{"compound": "D022 NbPd3", "space_group": "I4/mmm", "system": "+1.2% biaxial strain in the (001) plane", "method": "DFT (LDA)", "calculated bandgap energy [eV]": 0.00}
{"compound": "C₂H₁₂N₁₂O₄", "space_group": "No. 15", "system": "at 2 GPa", "method": "r²SCAN+D4", "calculated bandgap energy [eV]": 2.23}
{"compound": "copper lead magnesium oxide CuPbMg₂O₄", "space_group": "No. 25", "method": "DFT-HSE06", "calculated bandgap energy [eV]": 1.99}
{"compound": "ZnInLaTeSe₂", "space_group": "No. 6", "method": "DFT-PBEsol", "calculated bandgap energy [eV]": 0.64}
{"compound": "intermetallic TaNb₆", "space_group": "No. 139", "method": "DFT-HSE06", "average volume per atom [Å³/atom]": 17.8}
{"compound": "intermetallic MoNi₂Zn", "space_group": "No. 123", "method": "DFT-PBEsol", "heat of formation [eV atom⁻¹]": -0.17}
{"compound": "intermetallic Mo₂Cu₃", "space_group": "No. 129", "system": "constrained to the Ta₂Cu₃ lattice", "method": "MS-PBEl", "n(193 nm)": 1.007, "extinction coefficient k at 193 nm": 2.071}
{"compound": "intermetallic Ti₂Al₇", "space_group": "No. 69", "method": "EAM (force field)", "remark": "without LO-TO splitting", "highest optical phonon frequency at Γ [cm^-1]": 375}